1. Fe7Cr6 in R-3m: PBEsol (remark: doubtful) total magnetic moment per atom 0.24 μB per atom